Simulation summary

At the hybrid DFT (HSE06) level, O interstitial near the amorphous Al<sub>2</sub>O<sub>3</sub>/amorphous InGaZnO<sub>4</sub> interface (1.5 Å into the amorphous InGaZnO<sub>4</sub> layer from interface #2, charge-0 geometry bonded to 1 Al + 1 O, charge--2 geometry bonded to 1 Al + 2 In) (remark: one site in one model; includes a wider rearrangement of the stack; not converged with the cell's size; this method missed its lab check) shows an effective correlation energy U (charge -1) of -0.45 eV.